Computed values

harmonic transition-state theory on r²SCAN+rVV10//rev-vdW-DF2 gives Si<sub>3</sub>H<sub>8</sub>(ads) → SiH<sub>3</sub>SiH<sub>2</sub>(ads) + SiH<sub>3</sub>(ads) on NbSi<sub>2</sub>(10-12) (Si termination, Cl precoverage 9.1 nm⁻²) (in-plane cell area 1.53 nm²) (remark: the same calculation in rev-vdW-DF2 missed its lab check on clean surfaces' barriers; the surface itself rearranges; an adsorbed state may be short-lived; it may split as it lands; the layer has a lower arrangement that the search missed; the layer rearranges into a higher form than its reference, and a lower one may exist; the search may have missed a lower arrangement of the layer; may include a further rebuilding of the surface; getting through the layer probably has a higher barrier; only an estimate, as no saddle converged) a 200 °C forward rate constant, log10(k/s⁻¹) of -7.6, a 300 °C forward rate constant, log10(k/s⁻¹) of -4.6 and a 400 °C forward rate constant, log10(k/s⁻¹) of -2.5. harmonic transition-state theory on r²SCAN+rVV10//rev-vdW-DF2 gives *TiF<sub>4</sub> + *H → *TiF<sub>3</sub> + *HF on the mixed Si/Ti-terminated Ti<sub>5</sub>Si<sub>3</sub>(0001) surface (remark: the same calculation in rev-vdW-DF2 missed its lab check on barriers; run without spin, with rev-vdW-DF2's change with spin added; the program warned about an electronic state) a log10 of the site-normalized forward rate constant in s⁻¹ at unit coverages, 200 °C of -18.2, a log10 of the site-normalized forward rate constant in s⁻¹ at unit coverages, 300 °C of -12.7, a log10 of the site-normalized forward rate constant in s⁻¹ at unit coverages, 400 °C of -8.9 and a log10 k<sub>b</sub> (s⁻¹ per site, unit coverages) at 300 °C of 6.7. harmonic transition-state theory on RPBE//rev-vdW-DF2 gives the reaction Ni(CH2CHCH2)(Cp)* → Ni(CH2CHCH2)* + (Cp)* on Ni/Si-terminated NiSi(111) precovered with 2.6 Si per nm² (in-plane cell area 1.16 nm²) (remark: DFT didn't follow the whole path; may be too fast, as any rise to the separated fragments isn't counted) a 200 °C forward rate constant, log10(k/s⁻¹) of 2.3, a 300 °C forward rate constant, log10(k/s⁻¹) of 4.3 and a 400 °C forward rate constant, log10(k/s⁻¹) of 5.6. harmonic transition-state theory on r²SCAN+rVV10//rev-vdW-DF2 predicts that the reaction Al(CH3)* → Al* + CH3* on Al/Co-terminated CoAl(110) precovered with 7.7 Al(CH3) per nm² (in-plane cell area 0.91 nm²) (remark: the same calculation in rev-vdW-DF2 missed its lab check on clean surfaces' barriers; the energy of spin polarization is rev-vdW-DF2's; no saddle, and the path may rise further; the slab's lower magnetic state isn't used) has a 200 °C forward rate constant, log10(k/s⁻¹) of -14.4, a 300 °C forward rate constant, log10(k/s⁻¹) of -9.3, a 400 °C forward rate constant, log10(k/s⁻¹) of -5.7 and a log10 k<sub>b</sub> (s⁻¹ per site, unit coverages) at 300 °C of 9.3. harmonic transition-state theory on r²SCAN+rVV10//rev-vdW-DF2 predicts that AlH(CH<sub>3</sub>)<sub>2</sub>* dissociation to AlH(CH<sub>3</sub>)* and CH<sub>3</sub>* on Al-precovered, Al-terminated Al<sub>3</sub>Ti(110) (17.1 added atoms/nm²) (in-plane cell area 1.4 nm²) (remark: the same calculation in rev-vdW-DF2 missed its lab check on clean surfaces' barriers; the barrier may be too high, as the path starts above the reactants' lowest state) has a 200 °C forward rate constant, log10(k/s⁻¹) of 8.8, a 300 °C forward rate constant, log10(k/s⁻¹) of 9.3, a 400 °C forward rate constant, log10(k/s⁻¹) of 9.7, a log10 k<sub>b</sub> (s⁻¹ per site, unit coverages) at 300 °C of 10.1 and a log10 γ at 300 °C, γ = reaction probability per gas-surface collision of 0.0. harmonic transition-state theory on rev-vdW-DF2 predicts that the reaction chd* → cyclo[CH<sub>2</sub>CHCHCHCHCH]* + H* on Mo(110) precovered with 1.7 C<sub>6</sub>H<sub>6</sub> per nm² (1.75 nm² cell, chd: 1,3-cyclohexadiene) (remark: this method missed its lab check on clean surfaces' barriers; may be too fast, as any rise to the separated fragments isn't counted) has a 200 °C forward rate constant, log10(k/s⁻¹) of 11.3, a 300 °C forward rate constant, log10(k/s⁻¹) of 11.6 and a 400 °C forward rate constant, log10(k/s⁻¹) of 11.9. harmonic transition-state theory on rev-vdW-DF2 predicts that the reaction Co(iPr-amd)2* → Co(iPr-amd)* + iPr-amd* on Si-terminated CoSi2(111) precovered with 6.1 Co per nm² (1.49 nm² cell, iPr-amd: N,N'-diisopropylacetamidinate) (remark: this method missed its lab check on clean surfaces' barriers; the program warned about an electronic state; DFT didn't follow the whole path; may be too fast, as any rise to the separated fragments isn't counted) has a 200 °C forward rate constant, log10(k/s⁻¹) of 9.1, a 300 °C forward rate constant, log10(k/s⁻¹) of 9.9 and a 400 °C forward rate constant, log10(k/s⁻¹) of 10.5. harmonic transition-state theory on r²SCAN+rVV10//rev-vdW-DF2 gives the reaction Ru(EtCp)2* → Ru(cyclo[C(CHCH3)CHCHCHCH])(EtCp)* + H* on Al-terminated RuAl(100) precovered with 1.9 CH3CH(CH2)CH3 per nm² (in-plane cell area 1.61 nm²) (remark: the same calculation in rev-vdW-DF2 missed its lab check on clean surfaces' barriers; may be too fast, as any rise to the separated fragments isn't counted) a 200 °C forward rate constant, log10(k/s⁻¹) of 0.3, a 300 °C forward rate constant, log10(k/s⁻¹) of 2.4 and a 400 °C forward rate constant, log10(k/s⁻¹) of 3.9. harmonic transition-state theory on rev-vdW-DF2 predicts that surface decomposition of SiI<sub>4</sub>* to SiI<sub>3</sub>* + I* on the Si termination of Mo<sub>5</sub>Si<sub>3</sub>(110) (remark: this method missed its lab check on barriers; the barrier may be too low, as DFT didn't follow the whole path; it probably has a faster way to split) has a 200 °C forward rate constant, log10(k/s⁻¹) of 9.8, a 300 °C forward rate constant, log10(k/s⁻¹) of 10.3, a 400 °C forward rate constant, log10(k/s⁻¹) of 10.7, a log10 k<sub>b</sub> (s⁻¹ per site, unit coverages) at 300 °C of 5.0 and a log10 γ at 300 °C, γ = reaction probability per gas-surface collision of 0.0. harmonic transition-state theory on optB88-vdW//rev-vdW-DF2 predicts that the reaction CHNH* → CNH* + H* on Al-terminated Ni2Al3(10-11) (remark: the same calculation in rev-vdW-DF2 missed its lab check on barriers) has a 200 °C forward rate constant, log10(k/s⁻¹) of -6.6, a 300 °C forward rate constant, log10(k/s⁻¹) of -3.0, a 400 °C forward rate constant, log10(k/s⁻¹) of -0.5 and a log10 k<sub>b</sub> (s⁻¹ per site, unit coverages) at 300 °C of 2.7. harmonic transition-state theory on optB88-vdW//rev-vdW-DF2 gives the reaction Ni(CH2CHCH2)(Cp)* → Ni(Cp)* + CH2CHCH2* on Ni-terminated δ-Ni2Si(100) (axes b < a < c) precovered with 3.8 Cl per nm² (in-plane cell area 1.05 nm²) (remark: the same calculation in rev-vdW-DF2 missed its lab check on clean surfaces' barriers; the layer rearranges into a higher form than its reference, and a lower one may exist; the barrier may be too high, as the path starts above the reactants' lowest state; may be too fast, as any rise to the separated fragments isn't counted) a 200 °C forward rate constant, log10(k/s⁻¹) of 9.4, a 300 °C forward rate constant, log10(k/s⁻¹) of 10.1 and a 400 °C forward rate constant, log10(k/s⁻¹) of 10.6. harmonic transition-state theory on optB88-vdW//rev-vdW-DF2 gives the reaction Ru(CH2CHCH2)2(cod)* → Ru(CH2CHCH2)(CH2CCH2)(cod)* + H* on Ru(0001) precovered with 7.5 CO per nm² (1.59 nm² cell, cod: 1,5-cyclooctadiene) (remark: the same calculation in rev-vdW-DF2 missed its lab check on clean surfaces' barriers; may be too fast, as any rise to the separated fragments isn't counted) a 200 °C forward rate constant, log10(k/s⁻¹) of 7.4, a 300 °C forward rate constant, log10(k/s⁻¹) of 8.4 and a 400 °C forward rate constant, log10(k/s⁻¹) of 9.2. harmonic transition-state theory on RPBE//rev-vdW-DF2 predicts that the reaction TiCpCl3* + H* → TiCpCl2* + HCl* on Si-terminated TiSi(210) (axes b < c < a) (remark: only an estimate, as no saddle converged) has a log10 of the site-normalized forward rate constant in s⁻¹ at unit coverages, 200 °C of 0.0, a log10 of the site-normalized forward rate constant in s⁻¹ at unit coverages, 300 °C of 2.5, a log10 of the site-normalized forward rate constant in s⁻¹ at unit coverages, 400 °C of 4.3 and a log10 k<sub>b</sub> (s⁻¹ per site, unit coverages) at 300 °C of 6.7. harmonic transition-state theory on r²SCAN+rVV10//rev-vdW-DF2 predicts that CH<sub>3</sub>CHI* → CH<sub>2</sub>CHI* + H* on Pt(111) (remark: the same calculation in rev-vdW-DF2 missed its lab check on barriers) has a 200 °C forward rate constant, log10(k/s⁻¹) of 3.8, a 300 °C forward rate constant, log10(k/s⁻¹) of 5.4, a 400 °C forward rate constant, log10(k/s⁻¹) of 6.5 and a log10 k<sub>b</sub> (s⁻¹ per site, unit coverages) at 300 °C of 3.5. harmonic transition-state theory on rev-vdW-DF2 gives the reaction MoCl5* → MoCl4* + Cl* on Si-terminated tetragonal MoSi2(112) precovered with 3.2 N(CH3)2 per nm² (1.24 nm² cell) (remark: this method missed its lab check on clean surfaces' barriers; may be too fast, as any rise to the separated fragments isn't counted) a 200 °C forward rate constant, log10(k/s⁻¹) of 9.6, a 300 °C forward rate constant, log10(k/s⁻¹) of 10.1, a 400 °C forward rate constant, log10(k/s⁻¹) of 10.5 and a log10 of the unblocked reaction probability per gas-surface encounter at 300 °C (no blocking by the layer) of 0.0. harmonic transition-state theory on rev-vdW-DF2 gives the reaction SiH3N(CH3)2* → SiH2N(CH3)2* + H* on Si-terminated NiSi2(111) precovered with 15.6 Ni per nm² (1.15 nm² cell) (remark: this method missed its lab check on clean surfaces' barriers; may be too fast, as any rise to the separated fragments isn't counted) a 200 °C forward rate constant, log10(k/s⁻¹) of 7.9, a 300 °C forward rate constant, log10(k/s⁻¹) of 8.8, a 400 °C forward rate constant, log10(k/s⁻¹) of 9.5 and a log10 γ at 300 °C, γ = reaction probability per gas-surface collision of 0.0. harmonic transition-state theory on RPBE//rev-vdW-DF2 gives the reaction Ir(cod)(Cp)* → Ir(cyclo[CCHCHCHCH])(cod)* + H* on Ir(111) precovered with 5.6 CO per nm² (1.61 nm² cell, cod: 1,5-cyclooctadiene) (remark: the barrier may be too low, as DFT didn't follow the whole path; may be too fast, as any rise to the separated fragments isn't counted; the reactant is unbound in this method, so this means little) a 200 °C forward rate constant, log10(k/s⁻¹) of 9.0, a 300 °C forward rate constant, log10(k/s⁻¹) of 9.6 and a 400 °C forward rate constant, log10(k/s⁻¹) of 10.0. harmonic transition-state theory on optB88-vdW//rev-vdW-DF2 predicts that the reaction Rh(CH2CHCH2)3* → Rh(CH2CHCH2)2* + CH2CHCH2* on Rh(111) precovered with 3.2 CH2CHCH2 per nm² (1.57 nm² cell) (remark: the same calculation in rev-vdW-DF2 missed its lab check on clean surfaces' barriers; only an estimate, as no saddle converged; may be too fast, as any rise to the separated fragments isn't counted) has a 200 °C forward rate constant, log10(k/s⁻¹) of 1.1, a 300 °C forward rate constant, log10(k/s⁻¹) of 3.1, a 400 °C forward rate constant, log10(k/s⁻¹) of 4.5 and a log10 of the unblocked reaction probability per gas-surface encounter at 300 °C (no blocking by the layer) of -9.3. harmonic transition-state theory on r²SCAN+rVV10//rev-vdW-DF2 gives ZrBr* → Zr* + Br* on D0₂₃-ZrAl<sub>3</sub>(110), Al termination (remark: the same calculation in rev-vdW-DF2 missed its lab check on barriers) a 200 °C forward rate constant, log10(k/s⁻¹) of -0.6, a 300 °C forward rate constant, log10(k/s⁻¹) of 1.6, a 400 °C forward rate constant, log10(k/s⁻¹) of 3.2 and a log10 k<sub>b</sub> (s⁻¹ per site, unit coverages) at 300 °C of 8.2. harmonic transition-state theory on r²SCAN+rVV10//rev-vdW-DF2 predicts that cleavage of SiH<sub>4</sub>* into SiH<sub>3</sub>* and H* on CsCl-structured RuSi(110) with Ru/Si termination and 13.4 preadsorbed O per nm² (in-plane cell area 0.97 nm²) (remark: the same calculation in rev-vdW-DF2 missed its lab check on clean surfaces' barriers; the surface itself rearranges; the layer rearranges into a lower form than its reference; it may split as it lands; the layer has a lower arrangement that the search missed; counts from the reactant's rearranged layer; the top may be too high, as its layer is in a higher form than the reactant's; may include a further rebuilding of the surface; DFT didn't follow the whole path; an earlier saddle may be higher) has a 200 °C forward rate constant, log10(k/s⁻¹) of 7.6, a 300 °C forward rate constant, log10(k/s⁻¹) of 8.2 and a 400 °C forward rate constant, log10(k/s⁻¹) of 8.5. harmonic transition-state theory on optB88-vdW//rev-vdW-DF2 gives Ta(CH<sub>3</sub>O)<sub>5</sub>(NH)* → Ta(CH<sub>3</sub>O)<sub>4</sub>(NH)* + CH<sub>3</sub>O* on the N-terminated ε-TaN(10-11) surface (remark: the same calculation in rev-vdW-DF2 missed its lab check on barriers) a 200 °C forward rate constant, log10(k/s⁻¹) of 11.7, a 300 °C forward rate constant, log10(k/s⁻¹) of 11.9, a 400 °C forward rate constant, log10(k/s⁻¹) of 12.0 and a log10 k<sub>b</sub> (s⁻¹ per site, unit coverages) at 300 °C of 0.1. harmonic transition-state theory on RPBE//rev-vdW-DF2 predicts that the reaction Cu(hfac)(vtms)* → Cu(hfac)* + vtms* on Al/Cu-terminated θ-CuAl2(101) (hfac: hexafluoroacetylacetonate, vtms: vinyltrimethylsilane, SiC5H12) has a 200 °C forward rate constant, log10(k/s⁻¹) of 11.0, a 300 °C forward rate constant, log10(k/s⁻¹) of 11.4, a 400 °C forward rate constant, log10(k/s⁻¹) of 11.7, a log10 k<sub>b</sub> (s⁻¹ per site, unit coverages) at 300 °C of 8.0 and a log10 γ at 300 °C, γ = reaction probability per gas-surface collision of -5.5. harmonic transition-state theory on optB88-vdW//rev-vdW-DF2 predicts that the reaction SiH3CH3* → CH3* + SiH3* on Si-terminated PtSi(011) (axes b < a < c) precovered with 17.7 Pt per nm² (in-plane cell area 1.58 nm²) (remark: the same calculation in rev-vdW-DF2 missed its lab check on clean surfaces' barriers; an adsorbed state may be short-lived; it may split as it lands; only an estimate, as no saddle converged) has a 200 °C forward rate constant, log10(k/s⁻¹) of 3.5, a 300 °C forward rate constant, log10(k/s⁻¹) of 4.8 and a 400 °C forward rate constant, log10(k/s⁻¹) of 5.7. harmonic transition-state theory on r²SCAN+rVV10//rev-vdW-DF2 gives the SiH<sub>2</sub>Cl<sub>2</sub>* → SiHCl<sub>2</sub>* + H* step on a CoSi(100) slab with Co/Si termination and 3.2 Me-amd per nm² already adsorbed (1.56 nm² cell, Me-amd: N,N'-dimethylacetamidinate) (remark: the same calculation in rev-vdW-DF2 missed its lab check on clean surfaces' barriers; it may split as it lands; the layer has a lower arrangement that the search missed; only an estimate, as no saddle converged; the slab's lower magnetic state isn't used) a 200 °C forward rate constant, log10(k/s⁻¹) of 13.0, a 300 °C forward rate constant, log10(k/s⁻¹) of 13.1 and a 400 °C forward rate constant, log10(k/s⁻¹) of 13.1.